Y2Mo4O15 in P21/c; DD-r2SCANH with spin-orbit coupling; DD-r2SCANH minimum direct gap minus fundamental gap: 0.06 eV
Ti2O(PO4)2 in C2/m; DD-r2SCANH; DD-r2SCANH minimum direct gap minus fundamental gap: 0.11 eV
ZnInGaTe4 in I-4; DD-r2SCANH with spin-orbit coupling; DD-r2SCANH minimum direct gap minus fundamental gap: 0.02 eV
scheelite-type ZrSiO4; DD-r2SCANH with spin-orbit coupling; DD-r2SCANH minimum direct gap minus fundamental gap: 0.10 eV
Li2MgTiO4 in I-4m2; DD-r2SCANH; DD-r2SCANH minimum direct gap minus fundamental gap: 0.04 eV
Lu4Zr3O12 in P-1; DD-r2SCANH with spin-orbit coupling; DD-r2SCANH minimum direct gap minus fundamental gap: 0.11 eV
PrAsTe in Pnma; DD-r2SCANH (remark: 4f levels left out); DD-r2SCANH minimum direct gap minus fundamental gap: 0.02 eV
K2Hg3Ge2S8 in C2; DD-r2SCANH with spin-orbit coupling; DD-r2SCANH minimum direct gap minus fundamental gap: 0.63 eV
GaAlO3 in R-3; DD-r2SCANH with spin-orbit coupling; DD-r2SCANH minimum direct gap minus fundamental gap: 0.12 eV
BiGaO3 in Pcca; DD-r2SCANH with spin-orbit coupling; DD-r2SCANH minimum direct gap minus fundamental gap: 0.07 eV
BiScO4 in I41md; DD-r2SCANH with spin-orbit coupling; DD-r2SCANH minimum direct gap minus fundamental gap: 0.00 eV
InSiS3 in P-31m; DD-r2SCANH with spin-orbit coupling; DD-r2SCANH minimum direct gap minus fundamental gap: 0.66 eV